Computed values

lambda-Ta2O5 (Pbam), (010) surface by r²SCAN → surface energy 0.80 J m⁻²